Within r2SCAN+rVV10, the reaction InCH3(g) → InCH3* (adsorption of a growth species) on H-covered AlN(000-1) (H on three top atoms in four, 1.00 nm² cell) (remark: charges from the smooth valence density) is found to have a Bader charge of the adsorbed In atom of 0.46 e and a Bader charge of the adsorbed C atom of -0.36 e.